When the (110) surface of CoBeSi (space group P4/nmm) is calculated with r²SCAN (remark: perhaps lowered by a distortion), the surface energy per unit area is 1.31 J m-2.

When MgGa<sub>2</sub>GeO<sub>6</sub> (space group C2/c, No. 15) is calculated with r²SCAN, the density is 5.18 g cm⁻³, the energy relative to competing phases is 6 meV/atom and the atomization energy per atom is 5.05 eV per atom.

We ran r²SCAN on FeGa (space group Pm-3m, No. 221) (spin-unpolarized) and found that its E<sub>form</sub> is 0.23 eV per atom.

When CoZn<sub>2</sub>Sn (space group P4<sub>2</sub>/mnm, No. 136) is calculated with r2SCAN+rVV10, the magnetic moment is 0.00 Bohr magnetons per atom.

Experimentally, Ni4B3 (C2/c) has a density of 7.43 g/cm³ (monoclinic, theoretical density). We ran r²SCAN on m-Ni<sub>4</sub>B<sub>3</sub> and found that its density is 7.60 g cm⁻³, its energy relative to competing phases is -16 meV/atom, its atomization energy per atom is 5.59 eV per atom and its DOS(E<sub>F</sub>) is 0.39 per eV per atom.

When Mg<sub>2</sub>O(CN<sub>2</sub>) (space group P4/mmm, No. 123) is calculated with r2SCAN+rVV10, the magnetic moment is 0.00 Bohr magnetons per atom.

When Fe<sub>4</sub>Mo<sub>2</sub>O<sub>9</sub> (space group P-1, No. 2) is calculated with r2SCAN+U, the E<sub>form</sub> is -1.76 eV per atom.

As measured, Ca2SiO4 (orthorhombic) has a density of 2.97 g/cm³ (second of two orthorhombic forms listed). We ran r²SCAN on Ca<sub>2</sub>SiO<sub>4</sub> (dicalcium silicate) (space group Cm, No. 8) and found that its density is 3.08 g cm⁻³, its energy relative to competing phases is 131 meV/atom and its atomization energy per atom is 6.08 eV per atom.

We ran PBEsol+DMFT at 600 K with a fixed double counting, paramagnetic on FePd (iron palladium) (space group P2<sub>1</sub>/m, No. 11) (double counting: fixed, bands: pbesol, kelvin: 600) and found that its E<sub>g</sub> (DMFT, paramagnetic) is 0.0 eV, its maximum persistent local magnetic moment along one axis in the paramagnetic state (DMFT) is 2.82 Bohr magnetons and its max. local √⟨m_z²⟩ (DMFT) is 2.96 Bohr magnetons.

We ran an optimally tuned hybrid (PBE-based) on K<sub>2</sub>LiSb<sub>3</sub>O<sub>9</sub> (space group Pnn2, No. 34) and found that its SR exact-exchange weight from optimal tuning is 25.8 % and its Wannier function spread (tuning orbital) is 0.88 Å².

We ran r2SCAN+rVV10 on Y<sub>2</sub>NiBi<sub>4</sub> (space group P-4m2, No. 115) and found that its mean atomic volume is 26.6 Å³/atom.

When HfWO5 (space group P-1) is calculated with r2SCAN+rVV10, the mean atomic volume is 12.0 Å³/atom.

When a (112)-oriented W<sub>2</sub>Al<sub>4</sub>Si surface (space group P2/m, No. 10) is calculated with r²SCAN, the surface energy per unit area is 1.90 J m-2.

When HfTi<sub>7</sub> (space group P6<sub>3</sub>/mmc, No. 194) (double counting: fixed, bands: pbesol, kelvin: 600) is calculated with PBEsol+DMFT at 600 K with a fixed double counting, paramagnetic, the E<sub>g</sub> (DMFT, paramagnetic) is 0.0 eV, the m*/m<sub>DFT</sub> from DMFT is 1.23, the DMFT electronic specific heat coefficient per formula unit is 34.3 mJ/(mol K²), the maximum persistent local magnetic moment along one axis in the paramagnetic state (DMFT) is 0.24 Bohr magnetons and the max. local √⟨m_z²⟩ (DMFT) is 1.69 Bohr magnetons.

We ran r²SCAN on Fe2Al2Si3 (space group P42/n) and found that its mean atomic volume is 14.2 Å³/atom.

When PtInSi2 (space group P4/nmm) is calculated with r²SCAN, the E<sub>form</sub> is -0.20 eV per atom.

We ran r²SCAN on BaMo<sub>2</sub>O<sub>6</sub> (space group R3m, No. 160) and found that its magnetic moment is 0.22 Bohr magnetons per atom.

When CrRhO<sub>3</sub> (space group R3c, No. 161) is calculated with r2SCAN+U, the largest atomic magnetic moment is 2.42 Bohr magnetons, the magnetization is 0.69 T and the energy change from FM to the most stable non-FM ordering is 6.2 meV per magnetic atom.

When CuZrSbO5 (space group P21/c) is calculated with r2SCAN+rVV10, the mean atomic volume is 11.6 Å³/atom.

We ran r2SCAN+rVV10 on Sc2Ge2TeF13 (space group P-1) and found that its bulk modulus K is 35 GPa.

When CuSb3 (space group C2/m) (no spin) is calculated with r2SCAN+rVV10, the E<sub>form</sub> is 0.03 eV per atom.

Experimentally, InTe (I4/mcm) has a formation enthalpy of -17.2 kcal/mol (298 K). When InTe (space group Pnnm) is calculated with r2SCAN+rVV10, the E<sub>form</sub> is -0.39 eV per atom.

We ran r2SCAN+U on Ni<sub>2</sub>Ga<sub>2</sub>O<sub>5</sub> (space group C2, No. 5) (remark: the magnetic order is undecided) and found that its magnetic moment is 0.06 Bohr magnetons per atom.

We ran r²SCAN on Co19NiAl15 (space group I4) and found that its energy relative to competing phases is 50 meV/atom and its DOS(E<sub>F</sub>) is 0.40 per eV per atom.

When MnNb<sub>15</sub>O<sub>11</sub> (space group P4/mmm, No. 123) is calculated with GGA-PBEsol, the G-modulus is 118 GPa and the Young's modulus E is 304 GPa.

We ran HSE06+D3 on Bi2Cu2Se5 (space group P-3m1) and found that its E<sub>form</sub> is -0.27 eV per atom.

We ran r²SCAN on a (111)-oriented Nb<sub>5</sub>B<sub>2</sub>N<sub>2</sub> surface (space group Cmmm, No. 65) and found that its surface energy per unit area is 2.17 J m-2.

We ran r2SCAN+rVV10 on Si<sub>2</sub>CO<sub>2</sub> (space group P2<sub>1</sub>, No. 4) and found that its magnetic moment is 0.00 Bohr magnetons per atom.

When Cu<sub>8</sub>Fe<sub>4</sub>Sc<sub>4</sub>Ti<sub>2</sub>O<sub>21</sub> (space group P1, No. 1) is calculated with r2SCAN+U, the E<sub>form</sub> is -2.11 eV per atom.

When Fe<sub>4</sub>Co<sub>3</sub>Ni (space group Im-3m, No. 229) is calculated with r²SCAN, the bulk modulus K is 197 GPa.

When NaAgNb<sub>4</sub>Br<sub>4</sub>F<sub>24</sub> (space group P-1, No. 2) is calculated with rev-vdW-DF2, the E<sub>form</sub> is -2.56 eV per atom.

We ran HSE on FeNb<sub>5</sub>O<sub>14</sub> (space group P-1, No. 2) and found that its theoretical lowest direct bandgap is 3.36 eV.